Q: What does r2SCAN give for a (110)-oriented surface of Pd3 Te1 (I-4, #82) (remark: on (110), next to Pd)?
A: The barrier to splitting gaseous CH4 in r2SCAN is 1.27 eV, the barrier to splitting adsorbed CH4 in r2SCAN is 1.35 eV, the transition-state energy for splitting CH4 in r2SCAN is 1.27 eV and the energy of CH4's fragments side by side in r2SCAN is 1.06 eV.

Q: What does r2SCAN give for a (0001)-oriented surface of Bi3 Zr5 (P63/mcm, #193) (remark: on (0001), next to Zr)?
A: The barrier to splitting gaseous CH4 in r2SCAN is 0.24 eV, the barrier to splitting adsorbed CH4 in r2SCAN is 0.44 eV, the transition-state energy for splitting CH4 in r2SCAN is 0.24 eV and the energy of CH4's fragments side by side in r2SCAN is -0.86 eV.